Simulation summary

We ran r2SCAN on an O atom (bonded to 1 In and 2 Ga; 2.89 Å from the defect) at an O vacancy holding two H (charge 0; as two H on metals; the missing O was bonded to 1 In, 1 Ga and 1 Zn; nearest metals Ga at 1.7 Å, Zn at 1.8 Å, In at 2.7 Å, Zn at 2.8 Å and In at 3.5 Å) in amorphous InGaZnO4 of low density (5.24 g/cm³) (remark: such values missed their lab check; a learned potential made the glass) and found that its ¹⁷O quadrupole coupling C_Q (eQV_zz/h) is 5.16 MHz and its EFG tensor asymmetry is 0.60.